Simulation summary

With MACE-MPA-0 (machine-learned potential), we obtain for TaCrSrBaO6 (space group F-43m) (at 8 GPa) (remark: not the ground state) a volume of 12.7 Å^3/atom.
With LAK, we obtain for AlAgSe2O8 (space group C2/m) a calculated E_gap of 2.54 eV.
Experiment gives Ga2O3 (C2/m) a Debye temperature of 738 K. Calculations on Ga2O3 (gallium oxide) (space group Pnnm) with PBEsol yield a Debye characteristic temperature from elastic data of 313.9 K.
With r2SCAN, we obtain for MgCd3S2Te2 (space group Fmm2) a volume of 29.4 Å^3/atom.
Calculations on AuIr2Mg6 (space group P-3m1) with PBEsol yield a C33 of 165.8 GPa, a C44 of 12.45 GPa, a Poisson's ratio from the Hill-averaged bulk and shear moduli of 0.390, an aggregate compressional wave velocity VP of 3.788 km/s, a vt (polycrystal) of 1.606 km/s and a Debye characteristic temperature from elastic data of 211.1 K.
With PBEsol, we obtain for Mo2VTiO6 (space group R3) (+1.2% biaxial strain in the (0001) plane) (remark: doubtful: it relaxed to a cell whose proportions differ from the given one's by over 8%) a lowest zone-centre optic mode frequency (negative when imaginary) of 39.52 1/cm.
Calculations on InB3As2Sb2 (space group P-4m2) (on the lattice of InB3P2Sb2) with HSE06 yield a calculated E_gap of 0.38 eV.
With PET-OMAD-S+D3(BJ) (machine-learned potential), we obtain for AlLiCs2Cl6 (space group Fm-3m) an aggregate compressional wave velocity VP of 3.780 km/s, a vt (polycrystal) of 2.166 km/s and a Debye characteristic temperature from elastic data of 250.1 K.